Task: estimate the r²SCAN result for TiMoS$_{2}$Se$_{2}$ [P3m1].
Answer: density of states within about 0.4 eV of the Fermi level 0.211 states/eV per atom